First-principles data

r²SCAN predicts that interstitial H near SiO2 on Si-strained Si0.5Ge0.5(001) (8.4 Å from interface 1 toward the Si0.5Ge0.5 bulk, bonded to 1 Ge and 1 Si when q = +1, to 1 Si when q = -1) (remark: one site in one model; one charge is only metastable; the same calculation in HSE06 missed its lab check) has a thermodynamic charge-state transition energy (0/-1) from the valence band top of Si0.5Ge0.5 of -0.17 eV.

CCSD(T) with measured sublimation enthalpies predicts that the reaction Ni(Me-amd)2(g) + 2 Al(C2H5)3(g) → Ni(s) + 2 Al(Me-amd)(C2H5)2(g) + C2H4(g) + C2H6(g) (Me-amd: N,N'-dimethylacetamidinate) has a heat of reaction at 298 K (ΔH) of -3.74 eV.

harmonic transition-state theory on RPBE//rev-vdW-DF2 gives the reaction Si3H8* + Cl* → SiH3SiH2SiH2* + HCl* on Si-terminated hexagonal MoSi2(10-11) (remark: a lower path, on which other bonds change too, may exist) a log10 of the forward rate coefficient in s⁻¹ per surface site at 200 °C, for unit coverages of the reactants of -5.2, a log10 of the forward rate coefficient in s⁻¹ per surface site at 300 °C, for unit coverages of the reactants of -2.2 and a log10 of the forward rate coefficient in s⁻¹ per surface site at 400 °C, for unit coverages of the reactants of 0.0.

B2GP-PLYP-D3(BJ)//ωB97X-D3(BJ) gives the vapor-phase elimination of atomic Br from ZrClBr to give ZrCl (remark: not checked against measurements; a ground state's spin is unsure) a BDE(0 K) of 4.83 eV.

ωB97M-V//PBE0-D3(BJ) predicts that the gas-phase reaction ZrCl4 → ZrCl3 + Cl (remark: not checked against measurements) has a 298 K enthalpy of reaction of 473.1 kJ/mol.

B2GP-PLYP-D3(BJ)//ωB97X-D3(BJ) predicts that gaseous Zn(OEt)2 (name: diethoxozinc) (remark: not checked against measurements) has a vertical ionization potential of 9.69 eV, an adiabatic ionisation energy of 9.26 eV, an EA (adiabatic) of 0.39 eV and a vertical detachment energy (VDE) of the anion of 1.71 eV.

rev-vdW-DF2 with HSE06 band edges predicts that a Mg interstitial defect in rhombohedral YOF (Δμi = 0 for all elements, relative to the elemental phases) (remark: a lower state may be missing; not checked against measurements) has a defect formation energy with EF halfway between the VBM and CBM of 0.60 eV and a most stable charge state with the Fermi level at midgap of 2 e.

PBEsol gives O diffusion along the coincidence interface of Mo(110) with Ti-terminated TiN(111) (commensurate 14:13 interface supercell, rotated 0.8°, TiN strained 0.2%/-2.7%) (remark: the same calculation in r2SCAN missed its lab check; an idealized interface) a relative energy of substitutional O, referenced to the most stable O state there of 2.12 eV and an interstitial O energy relative to the most stable O site there of 0.00 eV.

LAK with a full core hole on r²SCAN geometries predicts that an O atom (neighbours Ga at 1.86 Å (which has 4 O), Zn at 1.99 Å (4 O), In at 2.14 Å (6 O); 2.71 Å from the defect) at an O vacancy (charge 0; the missing O was bonded to 3 In and 1 Zn; nearest metals In at 1.5 Å, In at 2.0 Å, In at 2.4 Å, Zn at 2.5 Å and Zn at 3.1 Å) in amorphous InGaZnO4 (remark: such values missed their lab check; a learned potential made the glass) has an O K-edge NEXAFS onset shift referenced to the same atom without the defect of -0.08 eV and a defect-induced shift of the same atom's O K-edge absorption centroid of -0.15 eV.

a collision-limit estimate on ωB97M-V//PBE0-D3(BJ) with Lindemann falloff gives the gas-phase reaction TaCl3 → TaCl2 + Cl (remark: not checked against measurements; spin-contaminated; a ground state's spin is unsure; the products need a change of spin) an upper bound on the rate constant as log10(k/s⁻¹), 300 °C, 100 Pa N2 of -28.8.

B2GP-PLYP-D3(BJ)//ωB97X-D3(BJ) gives the gas-phase dissociative electron attachment e⁻ + Zr(OtBu)4 → Zr(OtBu)3 + OtBu⁻ (remark: not checked against measurements) a 0 K thermochemical threshold energy of 3.33 eV.

r²SCAN gives Ru migration by the vacancy mechanism in fcc Ir [Fm-3m] (path: the lowest for long-range travel, on Ir's site, paired with a vacancy of Ir) (remark: a rival form or path lies close; the same calculation in PBEsol missed its lab check) a minimum eigenvalue of ΔPij = Pij(saddle) − ⟨Pij(ground state)⟩, averaged over orientations, P being the elastic dipole tensor (positive for expansion) of 3.1 eV, a middle eigenvalue of ΔP = P_saddle − ⟨P_ground state⟩, with ⟨ ⟩ the average over orientations (positive for lattice expansion) of 5.7 eV and a highest principal value of the activation elastic dipole tensor (saddle point minus orientation-averaged ground state, positive for expansion) of 21.0 eV.